According to DFT-HSE06, Rb$_2$TlGaF$_6$ (Fm-3m, #225) has a calculated band gap E$_g$ of 5.69 eV.
According to HSE06, on r2SCAN's cells, Ba$_3$(CN$_2$)$_2$Te (P-3m1, #164) has a dE_g/dP (HSE06) of -39.0 meV per GPa.
According to r2SCAN+rVV10, SrGa$_3$Te$_4$ (P-3m1, #164) has a calculated smallest direct gap of 1.21 eV.
According to r2SCAN+rVV10, CuPtF$_6$ (P-1, #2) has a theoretical density of 6.60 g/cm3, an E$_{hull}$ (compound itself excluded from the hull) of -70 meV per atom and a cohesive energy (E$_{coh}$) of 3.62 eV per atom.
According to DFT-r2SCAN, TbThN$_2$F (P3m1, #156) has a theoretical density of 9.28 g/cm3 and an E$_{hull}$ (compound itself excluded from the hull) of 139 meV per atom.
At the HSEsol level, NaTm$_2$AgTe$_4$ (C2/m, #12) shows a theoretical density of 7.10 g/cm3 and an E$_{hull}$ (compound itself excluded from the hull) of 44 meV per atom.
According to DFT-HSE06, potassium hexachloroniobate(V) (KNbCl$_6$) (P2$_1$, #4) has a calculated smallest direct gap of 3.34 eV.
According to DFT-r2SCAN, Ti3Co5B2 (P4/mbm) (no spin) has a ΔH$_f$ of -0.47 eV per atom.
At the r2SCAN+U level, potassium manganese chloride (KMnCl$_3$) (Pnma, #62) shows a ΔH$_f$ of -1.91 eV per atom. In experiments on KMnCl3 (phase not stated), the formation enthalpy is -223.4 kcal/mol (298 K, solution calorimetry).
At the DFT-r2SCAN level, Mo$_2$CH (R-3m, #166) shows a bulk elastic modulus of 309 GPa.
At the DFT-r2SCAN level, Y2Fe3Ga3Se12 (P63) shows an average volume per atom of 26.2 Å3/atom.
According to DFT-r2SCAN, K$_4$CuO$_2$I$_2$ (Ibam, #72) has an average volume per atom of 29.9 Å3/atom.
According to r2SCANh, orthorhombic CeFeO$_3$ has an average volume per atom of 11.9 Å3/atom.
At the DFT-r2SCAN level, KNa$_2$AuO$_2$ (Pnnm, #58) shows a magnetic moment per atom of 0.00 μ_B/atom.
According to DFT-r2SCAN, RhTl (P6$_3$/mmc, #194) has a maximum local magnetic moment of 0.52 μB, a J$_s$ of 0.14 T, a magnitude of the spin polarization at the Fermi level of 24 % and an energy of the lowest non-ferromagnetic order relative to the ferromagnetic state of 3 meV per magnetic atom.
At the r2SCAN+U+rVV10 level, Cs3FeCl4F2 (P4/mmm) shows an average volume per atom of 26.7 Å3/atom.